First-principles data

[r2SCAN+rVV10] Sr5Sb2OS [No. 123]: ΔEf = -1.9 eV per atom
[r2SCAN+U+rVV10] CsMn2SnBr8 [No. 147]: ΔEf = -1.2 eV per atom
[r²SCAN] LuP5O14 [No. 15]: ΔEf = -2.5 eV per atom
[r²SCAN] Ra5Al5Pb [No. 187]: ΔEf = -0.3 eV per atom
[r2SCAN+rVV10] C16H13BrN2O5Pd [No. 2]: ΔEf = -0.2 eV per atom
[r²SCAN] Li5Au2Tl [I4/mmm]: ΔEf = -0.4 eV per atom
[r²SCAN] Ca10Sb4O3 [No. 139]: ΔEf = -1.8 eV per atom
[r²SCAN] Pd4AgS [C2/c]: ΔEf = -0.1 eV per atom